DFT results

1. Ir8Fe [No. 139], neutral missing iron atom (V_Fe), Fe-rich limit: r²SCAN E_f 2.50 eV
2. BiYSr2O6 [No. 14], neutral missing oxygen atom (V_O): r²SCAN+rVV10 ΔM_tot per vacancy 0.00 Bohr magnetons
3. Os5Hf4Si [No. 123]: r²SCAN modulus of rigidity (G) 113 GPa, Young's modulus E 293 GPa
4. Mg3Sr4(114) slab [No. 139]: r²SCAN surface energy 0.49 J m⁻²
5. BaCe2Ir5 [R-3m], (0001) surface: r²SCAN surface energy 0.15 J m⁻²
6. InScO3 [No. 73]: r²SCAN cell volume per atom 12.5 Å³ per atom
7. Ti4Sc5N7 [No. 12]: r²SCAN formation energy from the elements -1.87 eV atom⁻¹
8. GaZnNi8Mg18Sb8Te12 [No. 6]: r²SCAN+rVV10 mass per unit volume 5.57 g/cm³, formation energy ΔEcp relative to the most competing phases 46 meV/atom, E_coh per atom 3.36 eV atom⁻¹, density of states at the Fermi level 0.22 per eV per atom